Calculated properties

| formula | symmetry | case | method | remark | result |
|---|---|---|---|---|---|
| loss of one F atom from adsorbed RuF₃ to the Al/Ru-terminated RuAl(110) surface, leaving RuF₂* and F* | - | - | harmonic transition-state theory on r²SCAN+rVV10//rev-vdW-DF2 | the same calculation in rev-vdW-DF2 missed its lab check on barriers; the energy of spin polarization is rev-vdW-DF2's; the slab's lower magnetic state isn't used; further bonds break past the saddle | 200 °C forward rate constant, log10(k/s⁻¹) 7.2; 300 °C forward rate constant, log10(k/s⁻¹) 8.4; 400 °C forward rate constant, log10(k/s⁻¹) 9.2; log10 k_b (s⁻¹ per site, unit coverages) at 300 °C 6.7 |
| bare m-HfO₂(001) surface | - | F atom (in F4Mo; bonded to Mo, and to 2 Hf of the surface) of reacted MoF6 (split into F4Mo (on Hf and O) and 2 × F (on Hf)), adsorbate coverage of 0.95 per nm² | r²SCAN on r²SCAN+rVV10 geometries | the surface is metastable, as it has a lower form; other products may be lower | F Bader charge (ground state) -0.77 e; final-state partial charge on F from Bader analysis, including the charge of the core hole -0.04 e; core-hole-induced increase in the adsorbate's Bader electron count (overestimates CT) 0.20 |
| monoclinic ZrO2 | P21/c | Ga on Zr's site, charge 0, spin 1/2, about C1 symmetry, nucleus: O with 3 Zr at 2.03 to 2.18 Å, 2.93 Å from the atom with the most spin | r²SCAN on HSE06 geometries | a lower, rearranged state exists | ¹⁷O C_Q -1.05 MHz; atomic spin population (Voronoi partitioning) 0.034 electrons |
| fluorinated anatase TiO₂(101), with 5.2 terminal F and 5.2 bridging F per nm² | - | Cl atom (in Cl2MoO2; bonded to Mo; one of 2 alike) of reacted MoO2Cl2 (turned into Cl2FMoO2 (with F from the slab, on F and Ti)), adsorbate coverage of 0.86 per nm² | HSE06 ΔSCF on r²SCAN+rVV10 geometries | its lab check passed, but had no case like this; other products may be lower | Cl 2p3/2 core-level binding energy (CLBE, from the surface's pre-adsorption vacuum level, aligned to one measured peak) 205.60 eV |
| vacancy-compensated Y-doped Pca2₁ Hf₀.₂₅Zr₀.₇₅O₂, Y on 6.25% of cation sites and vacancies on 1.56% of O sites | - | cell and ions relaxed to zero stress, single Zr₂₃Hf₇Y₂O₆₃ SQS cell | r²SCAN+rVV10 | - | mass density 6.906 g/cm3; effective polar phonon wavenumber 301 cm^-1 |
| wurtzite gallium mononitride | - | (B_Ga + B_Ga) complex, charge +1, C1 symmetry, local vibrational mode: the 12th highest of 13 found about its light atoms, in a phonon gap | DFT-r2SCAN | its lab check passed, but had no case like this; further local modes may be missing | harmonic isotope shift for ¹¹B → ¹⁰B at both B atoms of the defect 3.7 cm^-1 |
| a free-standing (-111) film of 6 cation layers cut from monoclinic (P21/c) HfO2 | - | with 2 H2O taken up on each face, doped with 2 Y for Hf and 1 O vacancy per 44 Å² cell, dopants in the second cation layer | PBEsol on r²SCAN+rVV10 geometries | not checked against measurements | doping reaction energy (reactant: bixbyite Y₂O₃, by-product: monoclinic HfO₂) 0.558 eV per Y |
| Mg_4/ZnO(10-10) (wurtzite, bare surface) | - | lowest-energy geometry found, no chemical reaction with the support | r²SCAN+rVV10 | this method missed its lab check; rests on an intact structure that is metastable against reacting with the surface; the flat form isn't level | average adatom–adatom binding energy per atom of the cluster, isolated-adatom reference (positive = attractive) -0.13 eV; formation energy per atom with respect to bulk metal -0.09 eV; binding energy per atom relative to free atoms (positive = bound) 1.91 eV; ΔE of fission into supported clusters of size 2 and 2 -0.87 eV |
| amorphous indium-zinc oxide (1:2 In:Zn) | - | O atom (neighbours Zn at 1.84 Å (which has 3 O), Zn at 1.89 Å (4 O), In at 2.02 Å (5 O); 3.56 Å from the defect) at an O vacancy (charge 0; the missing O was bonded to 1 In and 3 Zn; nearest metals Zn at 1.7 Å, In at 2.4 Å, Zn at 2.4 Å, Zn at 2.7 Å and Zn at 3.0 Å) | DFT-r2SCAN | such values missed their lab check; a learned potential made the glass | C_Q(¹⁷O) 3.92 MHz; η_Q 0.76 |
| H interstitial in the interfacial region of HfO₂ on In-terminated (001) InAs | - | 6.2 Å into the InAs from interface 1, the upper cation-terminated (001) face of InAs against HfO2, bonded to 1 As at charge +1, bonded to 1 In at charge -1 | DFT-HSE06 | one site in one model; one charge is only metastable; its depth differs with its charge; this method missed its lab check; includes rebonding | 1D configuration coordinate offset ΔQ, charge states 0/-1 11.0 amu^½ Å |
| the gas-phase dissociative electron attachment e⁻ + MnCp(C2Me2)(CO) → Mn(C2Me2)(CO) + Cp⁻ | - | C2Me2: 2-butyne | r²SCAN-D4//ωB97X-D3(BJ) | not checked against measurements; a ground state's spin is unsure | reaction threshold energy from thermochemistry at 0 K 1.76 eV |
| amorphous indium gallium zinc oxide with an atomic ratio of In:Ga:Zn = 1:3:6 | - | Ga atom (with a share of the trapped electrons; neighbours O at 1.85, 1.95, 1.95 and 2.12 Å; nearest metal In at 2.74 Å; 1.94 Å from the defect) at an O vacancy with one H 2.4 Å away (charge -1; as H on metal; the missing O was bonded to 2 In, 1 Ga and 1 Zn; the metals nearest to the vacant site are In at 1.7 Å, Ga at 1.9 Å, Zn at 2.3 Å, In at 2.6 Å and Zn at 3.4 Å) | DFT-r2SCAN | a learned potential made the glass; it may ionize in a larger cell; metals trap two of the electrons, and in HSE06 such forms are almost never as stable as charge +1 | change in s-orbital occupation in the atomic sphere relative to the same atom in the defect-free structure 0.06 |
| diamond cubic elemental silicon | Fd-3m | (Sn_Si + Cᵢ) complex, spin-polarized, total moment 0 μB at charge state 0 and 1 μB at charge state -1 | DFT-HSE06 | such barriers missed their lab check, and real ones can be far lower | classical thermal barrier for electron capture from the 1D configuration-coordinate model, starting charge state 0 0.00 eV; activation barrier for capture of an electron at charge 0, Marcus model 0.00 eV; Marcus barrier height for hole trapping at the defect with charge -1 2.44 eV |
| aqueous cleavage of the Si-O bond of Si(OH)2-O in the ring Si(OH)2O(SiH2O)4 (a cluster model of SiO2) by OH⁻ with N(CH3)4⁺ | - | explicit solvation by 3 extra waters, 1 molar etchant in preassociated form, associative channel | ωB97M-V/SMD//B3LYP-D4 | this method missed its lab check | Gibbs energy of activation at 25 °C taken as the largest increase from the reactants or any preceding minimum 64.7 kJ/mol; base-10 logarithm of the per-bond Eyring rate in s⁻¹ at 25 °C and a pre-associated etchant concentration of 1 mol L⁻¹ 1.5 |
| reaction Ni(dmap)2(g) + 2 SiH3N(CH3)2(g) → NiSi2(s) + Hdmap(g) + CH3N(CH3)CH2C(CH3)O(g) + 2 HN(CH3)2(g) + 2 H2(g) | - | Hdmap: 1-dimethylamino-2-propanol, dmap: 1-dimethylamino-2-propoxide | r²SCAN+rVV10//rev-vdW-DF2 | this method missed its lab check, putting depositions too far uphill | reaction energy without zero-point or thermal corrections -0.55 eV; Δ_rG at 200 °C, p_i = 1 bar for every gas -2.76 eV; Δ_rG at 300 °C, p_i = 1 bar for every gas -3.22 eV; Δ_rG at 400 °C, p_i = 1 bar for every gas -3.67 eV |
| aqueous cleavage of the Si-Ge bond of Si(OH)-Ge at a corner of a ten-atom cage cut from silicon and capped with H, as on a (111) face, with Si elsewhere (a cluster model of SiGe) by F⁻ | - | 3 additional explicit water molecules, 1 M etchant, associative mechanism | ωB97M-V/SMD//B3LYP-D4 | this method missed its lab check | electronic complexation energy (reactant complex minus separated reactants) -50.8 kJ/mol; electronic energy ΔE of the first TS (formation of the silicon-fluorine bond) with the isolated reactants as zero -34.3 kJ/mol; electronic energy of INT1 (adduct) relative to the isolated reactants -51.1 kJ/mol; electronic energy of IM2 (bond cleaved, new group attached to the centre) with respect to the isolated reactants -54.0 kJ/mol; relative electronic energy of TS3 (H transfer, separated reactants set to zero) 2.7 kJ/mol; electronic energy of the post-reactive complex measured from the reactants at infinite separation -87.0 kJ/mol |
| clean Ge(001)-(2×1) surface | - | reaction GeH3CH3(g) → GeH2CH3* + H* (dissociative adsorption) at neighbouring atoms of two dimers in one row (bare Ge and bare Ge), A = 2.56 nm² per surface cell | HSE06-D3(BJ)//r²SCAN+rVV10 | r2SCAN+rVV10 missed its lab check on barriers | activation barrier from the adsorbed state 0.80 eV; relative energy of the transition state (zero = separated reactants) 0.12 eV; E_a,rev 1.71 eV; overall activation energy, largest rise from any state to a later one 0.80 eV |
| 1L-WSe₂ | - | one impact of a neutral 25 eV Xe atom, at normal incidence, trajectory 0.51 Å from the outermost Se and 1.48 Å from W lying 1.7 Å below the top, 0 K substrate, depths referenced to the uppermost host atom, positive downward, negative above it | r²SCAN molecular dynamics | one trajectory, not a mean | projectile depth at 75.3 fs -1.08 Å; projectile depth at 119.7 fs -1.18 Å; projectile depth at 161.7 fs -1.72 Å; projectile depth at 203.7 fs -2.38 Å; projectile depth at 239.7 fs -2.96 Å |
| wurtzite GaN co-doped with Be (25% of cation sites) and Ge (25% of cation sites) | - | cell and ions relaxed to zero stress, single Ga₂₄Be₁₂Ge₁₂N₄₈ SQS cell | DFT (LDA) | the same calculation in r2SCAN+rVV10 missed its lab check | optical dielectric constant normal to the c-axis 5.58; electronic dielectric constant along [0001] 5.76 |
| clean iridium (111) surface | - | ordered monolayer of the amine C12H27N (R-NH2 → RNH2*, R = dodecyl), 5.24 molecules per square nanometre, with 1 in the computational cell | BEEF-vdW on rev-vdW-DF2 geometries | not checked against measurements; a thicker slab probably binds a little more strongly | reaction energy per molecule relative to the uncoated surface and gas-phase molecules (negative = favorable) -1.43 eV |
| interstitial H near the interface of amorphous Al2O3 on monolayer MoS2 | - | 0.3 Å into the monolayer MoS2 from interface 2, bonded to 1 O at charge +1, bonded to 1 S at charge -1, Fermi level at the VBM of monolayer MoS2, against H2 molecules | r²SCAN+rVV10 | one site in one model; not checked against measurements | formation energy for a defect charge of 0 1.37 eV; formation energy for a defect charge of -1 3.00 eV |
| amorphous indium gallium zinc oxide with an atomic ratio of In:Ga:Zn = 2:3:1 | - | O atom (bonded to 1 In, 1 Ga and 1 Zn; 2.77 Å from the defect) at an O vacancy holding one H (charge +1; as H on metal; the missing O was bonded to 1 In, 1 Ga and 1 Zn; nearest metals In at 1.7 Å, Zn at 2.1 Å, Ga at 2.4 Å, In at 3.2 Å and In at 3.4 Å) | HSE06 on r²SCAN geometries | such values missed their lab check; a learned potential made the glass; includes a lasting rearrangement of the glass | C_Q(¹⁷O) 4.06 MHz |
| layered hexagonal (held flat) BeO with Zn on 16.7% of the cation sites | - | stress-free, one quasi-random Be40Zn8O48 cell | DFT-PBEsol | not checked against measurements | lattice constant a 2.799 Å; c lattice parameter 5.040 Å |
| an N dangling bond (backed by two Si) near the interface of Si3N4 on GaN(1-100) | - | 3.1 Å into the amorphous Si3N4 from interface 1, total charge 0, reaction: N• + H2 → N-H + H | LC-ωPBE | one path at one site in one model; not checked against measurements | E_a (forward) 0.28 eV; E_a,rev 0.95 eV; energy difference between final and initial states, E_f − E_i -0.68 eV |
| gas-phase reaction SnCl₂ + HBr → SnBrCl + HCl | - | - | r²SCAN-D4//ωB97X-D3(BJ) | the same calculation in ωB97M-V missed its lab check on activation energies; the saddle lies below the separated products | Δ‡H at 298 K (singlet PES, referenced to separated reactants) -34.7 kJ/mol |
| loss of one Cl atom from adsorbed MoOCl₄ to the Mo(321) surface, leaving MoOCl₃* and Cl*, at an aluminum precoverage of 5.4 atoms per nm² | - | in-plane cell area 1.11 nm² | rev-vdW-DF2 | this method missed its lab check on clean surfaces' barriers; an adsorbed state may be short-lived; it may split as it lands | barrier height from the adsorbed reactant to the transition state 0.01 eV |
| thermal ALD of CuAl on Al/Cu-terminated η2-CuAl(001) (axes b < c < a) from Cu(P(CH3)3)(acac), then Al(CH3CH(CH2)CH3)3 | - | doses: 10 Pa for 2 s then 100 Pa for 10 s, with 5 s purges, acac: acetylacetonate | a mean-field microkinetic model on rev-vdW-DF2 (worse than guessing on published processes) | this model missed its lab check; growth from the precursor alone may be false; the model has no sink for the precursor's carbon, so any that stays limits growth; saturation is unsure, as dense layers rebuild the surface; growth, with solid Al2O3 favoured; the co-reactant alone keeps depositing its own metal; not yet steady | net areal density of Al atoms added per cycle at 300 °C 0.99 atoms/nm²; net areal density of Cu atoms added per cycle at 300 °C 1.3 atoms/nm² |
| the reaction Ru(Me-amd)2(CO)2* → Ru(Me-amd)2(CO)* + CO* on Ru(0001) precovered with 13.2 Al per nm² | - | 1.59 nm² cell, Me-amd: N,N'-dimethylacetamidinate | RPBE//rev-vdW-DF2 | the surface itself rearranges; the search may have missed a lower arrangement of the layer; the clean surface was searched harder than the layer; it binds differently on the clean surface | ΔΔE_TS (covered − clean, each vs. gas phase) 3.45 eV |
| amorphous indium-gallium oxide (1:1 In:Ga) | - | O atom (bonded to 3 In and 1 Ga; 2.77 Å from the defect) at an O vacancy with one H 3.0 Å away (charge +1; as H on metal; the missing O was bonded to 2 In and 2 Ga; the metals nearest to the vacant site are In at 2.2 Å, Ga at 2.4 Å, Ga at 2.4 Å, In at 2.8 Å and Ga at 3.4 Å) | LAK on r²SCAN geometries | such values missed their lab check; a learned potential made the glass | C_Q(¹⁷O) 2.23 MHz |
| a Ga dangling bond (backed by three N) near the interface of HfO2 on GaN(0001) | - | 0.7 Å into the GaN from interface 1, the Ga face, (0001), of GaN against HfO2, total charge 0, reaction: Ga• + H2 → Ga-H + H | HISS | one path at one site in one model; not checked against measurements | reaction energy at infinite separation of reactants and products 0.94 eV |
| 4H-carborundum | - | (Ga_Si + V_C) complex, lowest-energy structure taken separately for each charge | DFT-HSE06 | not checked against measurements | formation energy change ΔE_form of the defect in charge state 0 for a -1.5% hydrostatic change in cell volume 36 meV; formation energy change ΔE_form of the defect in charge state 0 for a +1.5% hydrostatic change in cell volume -47 meV; formation enthalpy change of the defect in charge state 0 with -2% equibiaxial strain in the (001) plane -207 meV; formation enthalpy change of the defect in charge state 0 with +2% equibiaxial strain in the (001) plane 30 meV; change in defect formation energy at -1% strain under uniaxial stress along [100] for charge state 0, most favorable orientation -53 meV; change in defect formation energy at +1% strain under uniaxial stress along [100] for charge state 0, most favorable orientation 1 meV |
| pristine In₀.₅Ga₀.₅As (110) facet | - | surface Ga atom (bonded to 3 As, and to O of the adsorbate; 0.6 Å below the adsorbate-free surface's top heavy atom) beside intact adsorbed iPrOH, adsorbate coverage of 0.69 per nm² | HSE06 ΔSCF on r²SCAN+rVV10 geometries | its lab check passed, but had no case like this; the alloy is an ordered stand-in; its calibration, in a metal, may not carry over | Ga 2p3/2 core-level binding energy (CLBE, from the surface's pre-adsorption vacuum level, aligned to one measured peak) 1121.94 eV |